DFT results

## SnGeBi2Se5(010) surface (Cm), 8.7 Å film
rSCAN results
calculated direct gap E_g,dir: 0.523 eV

## MgCu2SiSe4(100) surface (I-42m), 5.7 Å film
HSE06 results
remark: doubtful: the cells may differ in a second way, such as a distortion that only some of them made, so their differences needn't come from the stated change
calculated direct gap E_g,dir: 3.453 eV

## MgGeO3, (110) film, about 8 Å thick
HSE06 results
calculated direct gap E_g,dir: 3.676 eV

## CaZnP(001) surface (C2/m), 18.8 Å film
HSE06 results
calculated direct gap E_g,dir: 1.475 eV